{"formula": "Al/RuAl(110) (single adatom, bare surface)", "case": "unreacted with the surface", "xc": "DFT (PBEsol)", "remark": "the same calculation in r2SCAN+rVV10 missed its lab check", "single-atom adsorption strength relative to the gas-phase atom (higher = more strongly bound) [eV]": 4.59}
{"formula": "Fe adatom on Ag(111)", "case": "unreacted with the surface", "xc": "RPBE", "remark": "the same calculation in r2SCAN+rVV10 missed its lab check", "single-atom adsorption strength relative to the gas-phase atom (higher = more strongly bound) [eV]": 1.80}
{"formula": "Nb/GaN(10-10) (single adatom, bare surface)", "case": "unreacted with the surface", "xc": "DFT (PBEsol)", "remark": "the same calculation in r2SCAN+rVV10 missed its lab check; the intact adatom is only metastable; the program warned about an electronic state", "single-atom adsorption strength relative to the gas-phase atom (higher = more strongly bound) [eV]": 5.44}
{"formula": "a single Bi adatom on bare β-Si3N4(0001)", "case": "unreacted with the surface", "xc": "HSE06+D3(BJ)//r²SCAN+rVV10", "remark": "the same calculation in r2SCAN+rVV10 missed its lab check; the surface is metastable, as it has a lower form", "single-atom adsorption strength relative to the gas-phase atom (higher = more strongly bound) [eV]": 3.04}
{"formula": "single In adatom on Si(111) with one CH3 on each top Si atom", "case": "unreacted with the surface", "xc": "HSE06+D3(BJ)//r²SCAN+rVV10", "remark": "the same calculation in r2SCAN+rVV10 missed its lab check", "single-atom adsorption strength relative to the gas-phase atom (higher = more strongly bound) [eV]": 0.39}
{"formula": "a single Mn adatom on monolayer 1T-HfS2", "case": "unreacted with the surface", "xc": "rev-vdW-DF2", "remark": "the same calculation in r2SCAN+rVV10 missed its lab check", "single-atom adsorption strength relative to the gas-phase atom (higher = more strongly bound) [eV]": 2.67}
{"formula": "a single Sn adatom on bare GaAs(110)", "case": "unreacted with the surface", "xc": "r²SCAN+rVV10", "remark": "this method missed its lab check", "single-atom adsorption strength relative to the gas-phase atom (higher = more strongly bound) [eV]": 2.66}
{"formula": "Zn/ZrN(100) (single adatom, bare surface)", "case": "unreacted with the surface", "xc": "RPBE", "remark": "the same calculation in r2SCAN+rVV10 missed its lab check", "single-atom adsorption strength relative to the gas-phase atom (higher = more strongly bound) [eV]": 0.13}